Q: What does r²SCAN+rVV10 give for a shorted capacitor of tetragonal (P4mm) PbZr0.5Ti0.5O3 (001) between VN(001) electrodes (17 cation planes thick, ending in PbO, ordered alloy, rock-salt VN strained to fit the film, abrupt single-domain model) (remark: this method missed its lab check; carriers spilled into the film in r2SCAN+rVV10, so barriers and fields reflect a pinned band edge, not the interface; includes any change in the interface's bonding)?
A: The electron barrier change ΔΦ_n upon polarization switching (away from the electrode minus toward it) is -0.76 eV and the effective screening length λ is -0.037 Å.

Task: estimate the LDA on r²SCAN+rVV10 geometries result for a shorted capacitor of polar (Pca21) Hf0.5Zr0.5O2 (001) between Ti-ended TiN(111) electrodes (8 cation planes thick, ordered alloy, rock-salt TiN strained to fit the film, abrupt single-domain model, polarization counted from cubic fluorite, with 1/6 O removed for each outermost cation at its top interface, at the top electrode) (remark: the same calculation in r2SCAN+rVV10 missed its lab check; a band edge is near the Fermi level in r2SCAN+rVV10, so carriers may spill into the film; electrons in the film probably pin an interface's barrier; includes any change in the interface's bonding).
Answer: electron barrier change ΔΦ_n upon polarization switching (away from the electrode minus toward it) 0.44 eV

Q: What does r²SCAN+rVV10 give for a wurtzite-phase AlN(0001) film with top and bottom TiC(110) electrodes shorted together (8 cation layers thick, rock-salt TiC strained to match the film, single domain) (remark: this method missed its lab check; an electrode reconstructed; an interface reacted; includes any change in the interface's bonding)?
A: The electron barrier change ΔΦ_n upon polarization switching (away from the electrode minus toward it) is 0.42 eV and the effective screening length λ is 0.014 Å.

Task: estimate the PBEsol with a finer k-mesh on r²SCAN+rVV10 geometries result for a shorted capacitor of polar (Pca21) HfO2 (001) between Re(0001) electrodes (8 cation planes thick, hcp Re strained to fit the film, abrupt single-domain model, polarization counted from cubic fluorite) (remark: the same calculation in r2SCAN+rVV10 missed its lab check; the electrode is strained by up to 5.3%; includes any change in the interface's bonding).
Answer: electron barrier change ΔΦ_n upon polarization switching (away from the electrode minus toward it) -1.25 eV

Task: estimate the PBEsol with a finer k-mesh on r²SCAN+rVV10 geometries result for FE Hf0.5Zr0.5O2(111) (Pca2_1) between (111)-oriented platinum plates with no voltage across them (6 cation planes thick, ordered alloy, fcc Pt strained to fit the film, abrupt single-domain model, polarization counted from cubic fluorite, with Al in place of all the outermost cations and 1/2 O removed for each outermost cation at its top interface, at the bottom electrode) (remark: the same calculation in r2SCAN+rVV10 missed its lab check; an electrode reconstructed; includes any change in the interface's bonding).
Answer: electron barrier change ΔΦ_n upon polarization switching (away from the electrode minus toward it) 0.09 eV

Task: estimate the r²SCAN+rVV10 result for a wurtzite-phase Ga0.67Sc0.33N(0001) layer between two palladium (111) contacts held at the same potential (8-cation-layer monodomain film, zigzag-chain ordering of the minority cation, abrupt interfaces, face-centered cubic palladium strained to match) (remark: this method missed its lab check; includes any change in the interface's bonding).
Answer: electron barrier change ΔΦ_n upon polarization switching (away from the electrode minus toward it) 0.15 eV and effective screening length λ 0.006 Å

Task: estimate the PBEsol on r²SCAN+rVV10 geometries result for a short-circuited Ag(111)/Hf0.5Zr0.5O2(001)/Ag(111) capacitor with a polar Pca2_1 film (film thickness 8 cation planes, chemically ordered alloy, face-centered cubic silver strained in-plane to match the film, atomically sharp interfaces, single-domain state, P measured from cubic fluorite) (remark: the same calculation in r2SCAN+rVV10 missed its lab check; includes any change in the interface's bonding).
Answer: electron barrier change ΔΦ_n upon polarization switching (away from the electrode minus toward it) -0.50 eV

Task: estimate the RPBE on r²SCAN+rVV10 geometries result for a short-circuited W(110)/ZrO2(001)/W(110) capacitor with a polar Pca2_1 film (8 cation planes thick, bcc W strained to fit the film, abrupt single-domain model, polarization counted from cubic fluorite, with 1 O removed for each outermost cation at its top interface, at the bottom electrode) (remark: the same calculation in r2SCAN+rVV10 missed its lab check; includes any change in the interface's bonding).
Answer: electron barrier change ΔΦ_n upon polarization switching (away from the electrode minus toward it) -0.49 eV

Q: What does RPBE on r²SCAN+rVV10 geometries give for a short-circuited W(110)/Hf0.5Zr0.5O2(001)/W(110) capacitor with a polar Pca2_1 film (8 cation planes thick, ordered alloy, bcc W strained to fit the film, single domain, polarization counted from cubic fluorite, with Ge in place of all the outermost cations at its top interface, at the top electrode) (remark: the same calculation in r2SCAN+rVV10 missed its lab check; an interface reacted; includes any change in the interface's bonding)?
A: The electron barrier change ΔΦ_n upon polarization switching (away from the electrode minus toward it) is 1.23 eV.

Q: What does RPBE on r²SCAN+rVV10 geometries give for a short-circuited Ta(110)/HfO2(001)/Ta(110) capacitor with a polar Pca2_1 film (abrupt single-domain model, 8 cation planes across the film, bcc Ta lattice-matched to the film by strain, cubic fluorite as the polarization reference) (remark: the same calculation in r2SCAN+rVV10 missed its lab check; includes any change in the interface's bonding)?
A: The electron barrier change ΔΦ_n upon polarization switching (away from the electrode minus toward it) is -0.68 eV.

Task: estimate the PBEsol with a finer k-mesh on r²SCAN+rVV10 geometries result for an orthorhombic (Pca2_1) HfO2(001) ferroelectric capacitor with Mo-terminated MoN(0001) electrodes at zero bias (MFM stack with abrupt interfaces, single-domain FE of 8 cation layers, NiAs-type MoN strained to the FE lattice, P counted from nonpolar cubic fluorite) (remark: the same calculation in r2SCAN+rVV10 missed its lab check; the electrode is strained by up to 5.7%; includes any change in the interface's bonding).
Answer: electron barrier change ΔΦ_n upon polarization switching (away from the electrode minus toward it) -0.63 eV

Task: estimate the TASK on r²SCAN+rVV10 geometries result for wurtzite AlN(0001) sandwiched between short-circuited Ru(0001) electrodes (16 cation planes, hcp Ru clamped to the film's in-plane lattice parameter, abrupt single-domain supercell) (remark: the same calculation in r2SCAN+rVV10 missed its lab check; sensitive to the k-mesh; includes any change in the interface's bonding).
Answer: electron barrier change ΔΦ_n upon polarization switching (away from the electrode minus toward it) -0.09 eV

Task: estimate the r²SCAN+rVV10 result for a shorted capacitor of wurtzite Ga0.67Sc0.33N (0001) between Si-ended NiSi2(111) electrodes (8 cation planes thick, ordered alloy with zigzag chains of the rarer cation, fluorite-type NiSi2 strained to fit the film, abrupt single-domain model) (remark: this method missed its lab check; includes any change in the interface's bonding).
Answer: electron barrier change ΔΦ_n upon polarization switching (away from the electrode minus toward it) 0.04 eV and effective screening length λ 0.002 Å

Task: estimate the TASK on r²SCAN+rVV10 geometries result for a shorted capacitor of tetragonal (P4mm) PbZr0.5Ti0.5O3 (001) between TiC(001) electrodes (16 cation planes thick, ending in (Zr,Ti)O2 below and PbO above, ordered alloy, rock-salt TiC strained to fit the film, abrupt single-domain model, at the top electrode) (remark: the same calculation in r2SCAN+rVV10 missed its lab check; the electrode is strained by up to 7.7%; carriers spilled into the film in r2SCAN+rVV10, so barriers and fields reflect a pinned band edge, not the interface; includes any change in the interface's bonding).
Answer: electron barrier change ΔΦ_n upon polarization switching (away from the electrode minus toward it) 2.06 eV

Q: What does LDA on r²SCAN+rVV10 geometries give for FE Hf0.5Zr0.5O2(111) (Pca2_1) between (111)-oriented rhodium plates with no voltage across them (film thickness 10 cation planes, chemically ordered alloy, face-centered cubic rhodium strained in-plane to match the film, atomically sharp interfaces, single-domain state, P measured from cubic fluorite) (remark: the same calculation in r2SCAN+rVV10 missed its lab check; includes any change in the interface's bonding)?
A: The electron barrier change ΔΦ_n upon polarization switching (away from the electrode minus toward it) is -0.09 eV.

Q: What does r²SCAN+rVV10 give for FE Hf0.5Zr0.5O2(111) (Pca2_1) between (111)-oriented iridium plates with no voltage across them (6 cation planes thick, ordered alloy, fcc Ir strained to fit the film, abrupt single-domain model, polarization counted from cubic fluorite, with 1 O removed for each outermost cation at its top interface, at the top electrode) (remark: this method missed its lab check; includes any change in the interface's bonding)?
A: The electron barrier change ΔΦ_n upon polarization switching (away from the electrode minus toward it) is 0.29 eV and the effective screening length λ is 0.042 Å.